Computed values

We ran HSE06 on a nearest-neighbor Cd(Ga)–Fᵢ pair in GaN (charge -1, spin 1/2, about C1 symmetry, nucleus: Ga with 4 N at 1.94 to 1.96 Å, 1.96 Å from the atom with the most spin) and found that its ⁶⁹Ga nuclear quadrupole coupling eQV_zz/h is 16.5 MHz, its nuclear quadrupole coupling asymmetry η is 0.82, its spin density integrated over the atom's Voronoi cell is -0.007 electrons, its spin-up minus spin-down s occupation in the atom's PAW sphere is -0.005 electrons, its spin-up minus spin-down p occupation in the atom's PAW sphere is -0.011 electrons and its d-orbital spin population in the atom's PAW sphere is 0.006 electrons.
When Ga on Ti's site next to a vacancy of O in rutile TiO2 (space group P42/mnm) (charge 0, spin 1/2, about C1 symmetry, nucleus: Ga with 5 O at 1.83 to 1.95 Å, part of the defect, 7.3 Å from the atom with the most spin) is calculated with HSE06 (remark: the defect's images may have set the spin's place), the ⁶⁹Ga nuclear quadrupole coupling eQV_zz/h is 14.7 MHz, the nuclear quadrupole coupling asymmetry η is 0.53 and the spin density integrated over the atom's Voronoi cell is 0.000 electrons.
When Zn on Ga's site next to a vacancy of O in beta-Ga2O3 (space group C2/m) (charge 0, spin 1/2, on the O site with 3 Ga at a mean 1.91 Å and the Ga site with 6 O at a mean 2.00 Å, about C1 symmetry, nucleus: Ga with 3 O at 1.84 to 1.88 Å, with the most spin) is calculated with r2SCAN on HSE06 geometries (remark: this charge is never the stable one), the ⁶⁹Ga nuclear quadrupole coupling eQV_zz/h is 18.0 MHz and the spin density integrated over the atom's Voronoi cell is 0.453 electrons.
When a nearest-neighbor Zn(Ga)–V(O) pair in InGaZnO₄ (space group P2/m, #10) (Ga and Zn ordered in rows, charge 0, spin 1/2, on the O site with 2 Ga and 2 Zn at a mean 1.99 Å, about Cs symmetry, nucleus: Ga with 5 O at 1.86 to 2.17 Å, 3.35 Å from the atom with the most spin, mean of 2 alike) is calculated with PBEsol on HSE06 geometries (remark: this charge is never the stable one), the ⁶⁹Ga nuclear quadrupole coupling eQV_zz/h is 9.03 MHz and the spin density integrated over the atom's Voronoi cell is 0.003 electrons.